First-principles data

tistarite (Ti₂O₃), (10-11) facet, 8.3-Å-thick slab by DFT (PBEsol) -> average nearest-neighbor distance 1.903 Å, vertical distance between the film's topmost and bottommost nuclei 7.723 Å, shortest interatomic distance d_min 1.822 Å
ordered Zr₀.₅Ti₀.₅Si₂ (110) surface (space group F222), 4.3-Å-thick slab by DFT (PBE) -> average nearest-neighbor distance 2.477 Å, vertical distance between the film's topmost and bottommost nuclei 3.066 Å, shortest interatomic distance d_min 2.399 Å
NiFe (100) surface (space group C2/m), 16.5-Å-thick slab by DFT (PBE) -> average nearest-neighbor distance 2.485 Å, vertical distance between the film's topmost and bottommost nuclei 14.42 Å, shortest interatomic distance d_min 2.460 Å
Nb2AsP (space group Pmm2), (100) surface, 11.8 Å film by DFT (PBEsol) -> average nearest-neighbor distance 2.513 Å, vertical distance between the film's topmost and bottommost nuclei 10.37 Å, shortest interatomic distance d_min 2.365 Å
CdCl2 (space group R-3m), sheet, 2 layers by PBE+D3(BJ) -> average nearest-neighbor distance 2.658 Å, vertical height h between the lowest and highest atoms 8.794 Å, average interlayer spacing 5.888 Å
LuCoMnSi2 (space group I-4m2), (100) surface, 3.9 Å film by DFT (PBE) -> average nearest-neighbor distance 2.414 Å, vertical distance between the film's topmost and bottommost nuclei 3.200 Å, shortest interatomic distance d_min 2.250 Å
GeSb₂Te₄ (10-11) surface (space group R-3m), 7.3-Å-thick slab by DFT (PBEsol) -> average nearest-neighbor distance 2.822 Å, vertical distance between the film's topmost and bottommost nuclei 7.394 Å, shortest interatomic distance d_min 2.715 Å
MgCd₂Zn₃O₆, slab model of the (10-10) surface, ~10 Å thick ({11-20} of the parent hexagonal lattice), outermost Cd replaced by Ge by DFT (PBE) -> average nearest-neighbor distance 1.977 Å, vertical height h between the lowest and highest atoms 8.874 Å, dNN between a substituted site and the rest of the film 1.906 Å
ordered Ba₀.₅Ca₀.₅Si₂ (110) surface (space group C222₁), 6.5-Å-thick slab by DFT (PBEsol) -> average nearest-neighbor distance 2.604 Å, vertical distance between the film's topmost and bottommost nuclei 5.154 Å, shortest interatomic distance d_min 2.365 Å
ε-InSe (space group P-6m2), sheet, 2 layers by PBE+D3(BJ) -> average nearest-neighbor distance 2.660 Å, vertical height h between the lowest and highest atoms 13.70 Å, average interlayer spacing 8.322 Å
PtGe2, (010) film, about 12 Å thick, with Al for the outermost Ge by DFT (PBEsol) -> average nearest-neighbor distance 2.467 Å, vertical height h between the lowest and highest atoms 10.38 Å, dNN between a substituted site and the rest of the film 2.439 Å
beta-Sn (110) surface (space group I4₁/amd), 8.4-Å-thick slab by DFT (PBE) -> average nearest-neighbor distance 3.014 Å, vertical distance between the film's topmost and bottommost nuclei 6.293 Å, shortest interatomic distance d_min 3.014 Å
Cu₂Al₃ (010) surface (space group C2/m), 13.1-Å-thick slab by DFT (PBEsol) -> average nearest-neighbor distance 2.516 Å, vertical distance between the film's topmost and bottommost nuclei 12.20 Å, shortest interatomic distance d_min 2.460 Å
ZrN (10-10) surface (space group P6₃/mmc), 8.2-Å-thick slab by DFT (PBEsol) -> average nearest-neighbor distance 2.231 Å, vertical distance between the film's topmost and bottommost nuclei 6.704 Å, shortest interatomic distance d_min 2.169 Å
orthorhombic SrRuO₃ (001) surface, 8.4-Å-thick slab by DFT (PBE) -> average nearest-neighbor distance 2.060 Å, vertical distance between the film's topmost and bottommost nuclei 7.666 Å, shortest interatomic distance d_min 1.838 Å
FeB₄, slab model of the (010) surface, about 8 Å thick, with gallium in place of the outermost boron by DFT (PBEsol) -> average nearest-neighbor distance 1.828 Å, vertical height h between the lowest and highest atoms 8.021 Å, dNN between a substituted site and the rest of the film 2.072 Å